Computed values

gaseous Si(CF3)F, name: fluoro(trifluoromethyl)silicon by CCSD(T)//ωB97X-D3(BJ) -> adiabatic EA 1.38 eV
amorphous phase of In-Ga-Zn-O with 4:2:3 cation stoichiometry, O atom (bonded to 3 In and 1 Zn; to 2 In and 1 Zn without the defect; 3.45 Å from the defect) at an O vacancy (charge +2; the missing O was bonded to 2 In and 1 Zn; nearest metals Zn at 2.0 Å, In at 2.4 Å, In at 2.6 Å, In at 3.1 Å and Zn at 3.1 Å) by HSE06 on r2SCAN geometries (remark: such values missed their lab check; a learned potential made the glass) -> ¹⁷O NMR quadrupolar coupling parameter C_Q -2.91 MHz
hydroxylated monoclinic HfO2(-111), with 2.3 terminal OH and 2.3 bridging OH per nm², C atom (in C9H21HfO3; bonded to 3 H and C; one of 6 alike) of the adsorbed product of the step O-H* + Hf(OiPr)4 → O-Hf(OiPr)3* + iPrOH, coverage 0.76 per nm² by PBEsol ΔSCF on r2SCAN+rVV10 geometries (remark: not checked against measurements; the product may have lower forms) -> core-level C 1s binding-energy shift (relative to C bonded to 3 H and C in gaseous Hf(OiPr)4) -0.31 eV
the reaction OSiO* → SiO* + O* on Ni-terminated δ-Ni2Si(100) (axes b < a < c) by rev-vdW-DF2 (remark: this method missed its lab check) -> E$_a$ from the adsorbed reactant 0.66 eV